DFT results

crystal; space group; system; functional; calculated energy gap [eV]
BeCu2GeS4; I-4; -1.5% biaxial (001) strain at constant perpendicular cell length; DFT (r2SCAN); 1.4